Calculated properties

Q: What does DD-PBE0 on HSE06 geometries give for a pair made of a Zr substitutional on Al and a Si substitutional on Al in wurtzite AlN (charge 0, spin 1, about C1 symmetry, nucleus: Al with 4 N at 1.84 to 1.91 Å, 3.19 Å from the atom with the most spin) (remark: the sign means little, as η is near 1)?
A: The ²⁷Al nuclear quadrupole coupling constant (NQCC) is 3.31 MHz.

Task: estimate the harmonic transition-state theory on RPBE//rev-vdW-DF2 result for Mo(110): H2O2* → 2 OH* (remark: no saddle, as the path falls straight to the products; a reactant or product has no intact minimum).
Answer: log10(k_rev/s⁻¹) at 300 °C, per site at unit coverages -27.7

Task: estimate the rev-vdW-DF2 result for the band of the symmetric C-H stretch of CH3 bonded to C (2 modes per cell) at the reacting site after the step O-HfCl3* + iPrOH → O-HfCl2(OiPr)* + HCl (earlier: HfCl4 binds at O-H and loses Cl as HCl) on OH-terminated α-cristobalite SiO2(101) with 4.9 single Si-OH groups per nm² (1.6 nm² supercell) (remark: not checked against measurements; the product may have lower forms).
Answer: IR intensity per cell with the field normal to the surface 4.1 km/mol

Task: estimate the r²SCAN ΔSCF on r²SCAN+rVV10 geometries result for a surface O atom (bonded to H and Hf, and to S of the adsorbate; accepting an H bond from O; 0.1 Å above the adsorbate-free surface's top heavy atom) beside intact adsorbed SF4 on hydroxylated m-HfO2(-111) slab with 2.3 singly coordinated and 2.3 bridge-bonded OH groups per nm² of surface (surface coverage 0.76 nm⁻²) (remark: its lab check passed, but had no case like this; partly dissociated, with a bond stretched by over 18%; at best metastable, as a reacted form is lower).
Answer: EB(O 1s) (adsorbate-free surface E_vac = 0, calibrated to one experimental line) 537.22 eV, O 1s BE shift from the substrate signal 2.02 eV, ΔBE_initial(O 1s) vs. substrate peak 1.26 eV and final-state component of the O 1s CLS (referenced to the substrate line) 0.76 eV

Q: What does RPBE on r²SCAN geometries give for Ca diffusion via vacancies in V2AlC (P63/mmc) (substitutional on the Al site, paired with V_Al) (remark: the same calculation in r2SCAN missed its lab check; an upper bound)?
A: The diffusion activation energy at constant vacancy concentration is 0.56 eV.

Q: What does LAK on r²SCAN geometries give for amorphous In-Ga-Zn oxide (In:Ga:Zn = 1:3:6) (defect-free) (remark: such values missed their lab check; a learned potential made the glass)?
A: The mean absolute C_Q(¹⁷O), avg. of 8 quenched samples is 3.37 MHz, the mean absolute ¹⁷O quadrupolar coupling constant C_Q (minimum of 8 quenched samples) is 3.07 MHz, the average magnitude of the ¹⁷O quadrupole coupling constant C_Q, highest of 8 melt-quenched structures is 3.59 MHz, the 1σ scatter of the mean quadrupole coupling constant magnitude C_Q of ¹⁷O over 8 quenched samples is 0.18 MHz, the average absolute ⁶⁷Zn quadrupole coupling constant C_Q over 8 quenched models is 22.7 MHz and the mean size of the quadrupole coupling C_Q of ⁶⁷Zn, lowest of 8 quenched samples is 20.9 MHz.

Task: estimate the BEEF-vdW on rev-vdW-DF2 geometries result for an ordered monolayer of the carboxylic acid C8H8O2 (R-COOH → RCOO* + ½ H2, R = benzyl) on clean Ir(111) (molecular coverage 3.93 nm⁻², 2 per periodic cell) (remark: not checked against measurements).
Answer: work function Φ of the uncoated substrate 5.71 eV

Q: What does PBE0-D3(BJ)/SMD//B3LYP-D4 with no outer waters give for the aqueous equilibrium [WO(OH)3(H2O)2] + H3PO4 ⇌ [WO(H2PO4)(OH)2(H2O)2] + H2O (ligand, in any protonation state: phosphate) (remark: not checked against measurements, and ωB97M-V/SMD's mean absolute error on binding constants is 9.3 log units)?
A: The log K at 25 °C is 7.4.

Q: What does rev-vdW-DF2//r²SCAN+rVV10 give for the ligand transfer F* + Sn(acac)2 → acac* + SnF(acac), which hands acac to a top Sc atom (originally bonded to 5 F) on ScF3(100), fivefold site (surface unit cell of 1.62 nm²) (remark: not checked against measurements)?
A: The energy of reaction from the isolated reactants to the adsorbed products, without desorption is -1.49 eV and the overall reaction energy for the lowest-energy surface structure found, separated reactants to separated products is -0.99 eV.

Q: What does r²SCAN give for Ir diffusion via vacancies in TaN (P-6m2) (substitutional on the Ta site, paired with V_Ta)?
A: The Bader charge of Ir in the lowest-energy configuration is 0.27 e, the magnetic moment of Ir in the lowest-energy state is 0 μ_B, the ΔV_rel (ground state) is -2.6 Å^3 and the closest Ir-N contact in the lowest-energy structure is 1.97 angstrom.

Task: estimate the r²SCAN on HSE06 geometries result for a pair made of a C substitutional on N and a C substitutional on N in Si2N2O (Cmc21) (charge 0, spin 1, about C1 symmetry, nucleus: C with 3 Si at 1.80 to 1.81 Å, part of the defect, 2.88 Å from the atom with the most spin).
Answer: atomic spin population (Voronoi partitioning) 0.786 electrons

Q: What does HSE06 on r²SCAN geometries give for a Zn atom (neighbours O at 1.99, 1.99, 2.01, 2.02 and 2.32 Å; nearest metal Zn at 3.02 Å; 2.21 Å from the defect) at interstitial H (charge +1; as a hydroxyl; nearest metals Zn at 2.2 Å, Ga at 2.5 Å, Zn at 2.5 Å, Zn at 2.9 Å and Ga at 3.0 Å) in amorphous ternary oxide containing gallium and zinc in a mole ratio of 1 to 2 (remark: such values missed their lab check; a learned potential made the glass)?
A: The electric quadrupole interaction constant C_Q(⁶⁷Zn) is -8.1 MHz and the quadrupole asymmetry parameter η is 0.31.

Q: What does r²SCAN give for gold grain-boundary diffusion along the CSL Σ5 (310)[001] symmetric tilt boundary in face-centred cubic rhodium (remark: this method missed its lab check; may depend on the cell's width)?
A: The Arrhenius activation energy for diffusion along [001], including any point-defect formation term is 1.97 eV, the Arrhenius activation energy for diffusion along [1-30], including any point-defect formation term is 2.11 eV, the activation energy in the easiest direction minus the bulk value is -1.47 eV and the lowest grain-boundary diffusion activation energy relative to bulk, including the segregation energy is -2.11 eV.

Task: estimate the r²SCAN ΔSCF on r²SCAN+rVV10 geometries result for a surface Si atom (bonded to H and 3 Si; 2.0 Å below the adsorbate-free surface's top heavy atom) beside reacted Cl2 (split into 2 × Cl (on Si)) on H–Si(110) (one Si–H bond per top-layer atom) (surface coverage 0.80 nm⁻²) (remark: other products may be lower).
Answer: EB(Si 2p3/2) (adsorbate-free surface E_vac = 0, calibrated to one experimental line) 104.06 eV, Si 2p3/2 BE shift from the substrate signal 0.17 eV, ΔBE_initial(Si 2p3/2) vs. substrate peak -0.01 eV and final-state component of the Si 2p3/2 CLS (referenced to the substrate line) 0.18 eV

Q: What does LDA on r²SCAN+rVV10 geometries give for Lu-for-Al substitution at the (10-10) 180° domain wall of wurtzite-structure AlN (zigzag inversion domain boundary (IDB*), charge state q = 0, one defect per 185 Å² of wall) (remark: not checked against measurements)?
A: The energy of attraction between the defect and the domain wall (negative if they repel) is 0.060 eV and the magnitude of the energy change of the defect from one domain to the other is 0.000 eV.

Q: What does r²SCAN+rVV10 give for a bilayer of MoSiGeN4 (N-Si-N-Mo-N-Ge-N from the bottom) on WSi2N4 with its upper layer shifted 5/6 of the cell's long diagonal from AbBcBbA AbBcBbA stacking (sites lettered from the bottom, anions in capitals, strained to a common lattice, AbBcBbA BcCaCcB is at 1/3) (remark: not checked against measurements)?
A: The ΔE relative to AbBcBbA BcCaCcB stacking is 40.19 meV per unit cell, the vdW gap d_vdW (atomic plane to atomic plane) is 3.261 angstrom and the change in electrostatic potential from the bottom vacuum to the top vacuum is -608.7 mV.

Task: estimate the HSE06 ΔSCF on r²SCAN+rVV10 geometries result for an Al atom (in C4H10AlO4; bonded to O and C, and to 3 O of the surface) of the adsorbed product of the step O-AlMe(OiPr)* + O3 → O-AlMe(OCMe2-OOOH)* (earlier: AlMe2(OiPr) monomer binds at O-H and loses Me as CH4) on hydroxylated alpha-phase Al2O3 (0001) with 15.3 × 10¹⁴ bridging OH groups per cm² (surface coverage 0.73 nm⁻²) (remark: its lab check passed, but had no case like this; its calibration, in a metal, may not carry over; the product may have lower forms).
Answer: EB(Al 2p3/2) (adsorbate-free surface E_vac = 0, calibrated to one experimental line) 77.57 eV

Task: estimate the PBE0-D3(BJ)//ωB97X-D3(BJ) result for the protonolysis reaction RuCl3F(g) + HF(g) → RuCl2F2(g) + HCl(g) (remark: the same calculation in ωB97M-V missed its lab check on activation energies; the saddle lies below the separated products; a ground state's spin is unsure).
Answer: activation enthalpy at 298 K (from separated reactants, quintet path) 12.6 kJ/mol

Q: What does PBE0-D3(BJ)//ωB97X-D3(BJ) give for the gas-phase dissociative electron attachment e⁻ + Mn(NH2)(CO)3 → Mn(NH2)(CO)2⁻ + CO (remark: not checked against measurements; the double hybrid and the other functionals disagree; a ground state's spin is unsure)?
A: The thermochemical threshold Eth(0 K) is -0.23 eV.

Task: estimate the rev-vdW-DF2 result for Hf(HCl)(NH)Cl adsorbed on Hf/N-terminated HfN(100).
Answer: Hf-N bond length of the adsorbed species 1.99 angstrom and N-H bond length of the adsorbed species 1.02 angstrom

Q: What does r²SCAN+rVV10 give for the Pt(111)/Pca2_1-Hf0.5Zr0.5O2(111)/Pt(111) junction in short circuit (6 cation planes thick, ordered alloy, fcc Pt strained to fit the film, abrupt single-domain model, polarization counted from cubic fluorite, with 1/2 O added for each outermost cation at its top interface, polarized toward the top interface) (remark: not checked against measurements; an electrode reconstructed; the film became distorted at an interface)?
A: The Pz(mid-film structure) − Pz(cubic fluorite) at zero field is 45.0 μC/cm2, the dielectric displacement at the film centre is 48.0 μC/cm2 and the out-of-plane strain at the film centre with respect to bulk constrained to the same in-plane lattice is -0.5 %.

Task: estimate the LAK on r²SCAN geometries result for an O atom (bonded to 3 Ga at 1.86 to 1.95 Å) in amorphous InGaZnO_x (In/Ga/Zn molar ratio 1/4/1) (pristine, quenched model 4) (remark: such values missed their lab check; a learned potential made the glass).
Answer: electric quadrupole coupling constant C_Q of the O-17 nucleus 4.01 MHz

Q: What does LAK on r²SCAN geometries give for a Zn atom (bonded to 4 O at 1.95 to 2.00 Å) in amorphous InGaZnO_x (In/Ga/Zn molar ratio 3/1/1) (pristine, quenched model 6) (remark: such values missed their lab check; a learned potential made the glass)?
A: The electric quadrupole interaction constant C_Q(⁶⁷Zn) is -15.8 MHz.

Q: What does r²SCAN give for one extra Ti atom in Ta2AlC (P63/mmc) (occupying an Al site after displacing its Al atom)?
A: The Ti site moment, m(Ti) is 0 μ_B, the V_rel is 15.4 Å^3, the minimum Ti-Al distance is 2.79 angstrom and the minimum Ti-Ta distance is 2.90 angstrom.